bond scission of adsorbed CF3 that gives CF2* and F* on rhodium (100)
functional: r2SCAN+rVV10//rev-vdW-DF2
remark: not checked against measurements
ΔE_rxn (species adsorbed separately): -0.66 eV

the reaction SiI* + H* → HI* + Si* on Si/Ti-terminated Ti5Si3(0001)
functional: optB88-vdW//rev-vdW-DF2
remark: not checked against measurements; the program warned about an electronic state
ΔE_rxn (species adsorbed separately): 2.07 eV

CH2N(ads) → CH2(ads) + N(ads) on Al-terminated NiAl(100)
functional: r2SCAN+rVV10//rev-vdW-DF2
remark: not checked against measurements
ΔE_rxn (species adsorbed separately): -1.20 eV

CH3CH2CH2CH3* → CH3CH2CH2CH2* + H* step on the (101) face of Al/Cu-terminated θ-CuAl2
functional: optB88-vdW//rev-vdW-DF2
remark: not checked against measurements
ΔE_rxn (species adsorbed separately): 0.21 eV

the reaction HCOOH* → CHOH* + O* on Mo(321) precovered with 1.2 PhEt per nm², 1.67 nm² cell, PhEt: ethylbenzene
functional: r2SCAN+rVV10//rev-vdW-DF2
remark: not checked against measurements
ΔE_rxn (species adsorbed separately): -1.18 eV

reaction BH3* → BH2* + H* on Ru(0001) precovered with 1.3 hfac per nm², 1.59 nm² cell, hfac: hexafluoroacetylacetonate
functional: rev-vdW-DF2
remark: not checked against measurements
ΔE_rxn (species adsorbed separately): 0.10 eV

the reaction CH2CCH* → CH2C* + CH* on Al/Ru-terminated RuAl(110)
functional: r2SCAN+rVV10//rev-vdW-DF2
remark: not checked against measurements; the slab's lower magnetic state isn't used
ΔE_rxn (species adsorbed separately): -0.57 eV

reaction Hf(MeCp)(NH)* → Hf(MeCp)N* + H* on Hf/N-terminated HfN(100)
functional: r2SCAN+rVV10//rev-vdW-DF2
remark: this method puts whole depositions too far uphill
ΔE_rxn (species adsorbed separately): 0.35 eV

the reaction AlH(acac)* → AlH* + acac* on Pt(111), acac: acetylacetonate
functional: r2SCAN+rVV10//rev-vdW-DF2
remark: this method puts whole depositions too far uphill; a pose with a barely broken bond is lower
ΔE_rxn (species adsorbed separately): 1.11 eV

amorphous GeSe2, reaction Se-Se + HCl → Se-Cl + H-Se of one molecule with one Se-Se bond, lowest found in a search over such bonds
functional: r2SCAN+rVV10
remark: this method missed its lab check on reaction energies; a learned potential made the glass; the attacked bond doesn't fully break
net reaction energy E_rxn (reference: molecule in vacuum and empty glass matrix, negative values favorable): 0.16 eV

F–H bond scission of HF* to F* + H* over Ir(100)
functional: rev-vdW-DF2
remark: not checked against measurements
ΔE_rxn (species adsorbed separately): -0.46 eV

CH3C(O)CHCCH2* dissociating to CH3CCHCCH2* + O* on Al/Cu-terminated η2-CuAl(001) (b < c < a)
functional: RPBE//rev-vdW-DF2
remark: not checked against measurements
ΔE_rxn (species adsorbed separately): -0.33 eV

H-terminated Si(111) (one H per surface Si atom), etch step (*Si)2SiBr2 → the surface without it + SiBr2(g) (SiBr2 leaving; once the site has reacted with 1 HBr), A_cell = 1.15 nm²
functional: RPBE//r2SCAN+rVV10
remark: r2SCAN+rVV10 missed its lab check on desorption
energy of reaction to form the isolated products: 1.58 eV
energy required to desorb the volatile reaction product: -0.11 eV

the reaction HCl* → Cl* + H* on Ni-terminated δ-Ni2Si(100) (axes b < a < c) precovered with 3.8 SiCl per nm², 1.05 nm² cell
functional: optB88-vdW//rev-vdW-DF2
remark: not checked against measurements
ΔE_rxn (species adsorbed separately): -0.63 eV

the reaction Ta(CH3O)5(NH)* → Ta(CH3O)4(NH)* + CH3O* on N-terminated ε-TaN(10-11)
functional: rev-vdW-DF2
remark: this method puts whole depositions too far uphill
ΔE_rxn (species adsorbed separately): -1.38 eV

the reaction BH2N(C(CH3)(NCH3))(CH3)* → Me-amd* + BH2* on Co(0001), Me-amd: N,N'-dimethylacetamidinate
functional: rev-vdW-DF2
remark: not checked against measurements; a lower, chelated state may have been missed
ΔE_rxn (species adsorbed separately): 0.72 eV

As2Se3 glass, reaction Se-Se + HF → Se-F + H-Se of one molecule with one Se-Se bond, at a single 2.35 Å bond chosen to give a low transition state, with the attacked Se bonded to 1 Se and 1 As and the departing Se bonded to 1 Se and 1 As at 92° to the bond
functional: r2SCAN on r2SCAN+rVV10 geometries
remark: the same calculation in r2SCAN+rVV10 missed its lab check on reaction energies; a learned potential made the glass; the attacked bond doesn't fully break
net reaction energy E_rxn (reference: molecule in vacuum and empty glass matrix, negative values favorable): 1.24 eV

surface step Al(N(CH3)2)I2* → AlI2* + N(CH3)2* on ZrAl3(110) (D023 structure, Al-terminated)
functional: optB88-vdW//rev-vdW-DF2
remark: this method puts whole depositions too far uphill
ΔE_rxn (species adsorbed separately): -0.12 eV

reduced-density amorphous SiO2, reaction Si-O + H2 → Si-H + H-O of one molecule with one Si-O bond, one scissile bond of 1.62 Å selected for a low-lying transition state, with 4 O around the target Si and 2 Si around the leaving O, whose other bond is at 129° to it
functional: rev-vdW-DF2 on r2SCAN+rVV10 geometries
remark: the same calculation in r2SCAN+rVV10 missed its lab check on reaction energies; the glass is a bond-switching model
net reaction energy E_rxn (reference: molecule in vacuum and empty glass matrix, negative values favorable): 1.30 eV

otherwise Cl-passivated Si(001)-(2 × 1) surface, reaction F* + H* → HF(g) (recombinative desorption) at the two atoms of one dimer (Ge-F and Ge-H), A_cell = 2.36 nm²
functional: rev-vdW-DF2//r2SCAN+rVV10
remark: not checked against measurements
reaction energy ΔE with the products at infinite separation: 1.46 eV
reaction energy to the bound products, pre-desorption: 1.16 eV
ΔE for desorption of the volatile product: 0.30 eV

clean Ge(001)-(2×1) apart from the reaction site, reaction CH3* + H* → CH4(g) (recombinative desorption) at facing atoms of two dimer rows (Ge-CH3 and Ge-H), in-plane supercell area 2.56 nm²
functional: r2SCAN+rVV10
remark: not checked against measurements
reaction energy ΔE_r to the isolated products: 0.52 eV
E_rxn, adsorbed final state, no desorption: 0.36 eV
energy cost of desorbing the gaseous product from the surface: 0.17 eV

elementary step SiHF2* → SiF2* + H* on the Si-terminated ZrSi2(021) surface, axes c < a < b
functional: rev-vdW-DF2
remark: not checked against measurements
ΔE_rxn (species adsorbed separately): -0.37 eV

reaction MoH2Cp2* → MoH2(Cp)* + (Cp)* on Si-terminated Mo5Si3(110)
functional: r2SCAN+rVV10//rev-vdW-DF2
remark: this method puts whole depositions too far uphill
ΔE_rxn (species adsorbed separately): -1.53 eV

dissociation of adsorbed SiBrCH3 into adsorbed SiCH3 and Br on Si/Ti-terminated C54 TiSi2(131) (a < b < c setting)
functional: rev-vdW-DF2
remark: not checked against measurements
ΔE_rxn (species adsorbed separately): -0.96 eV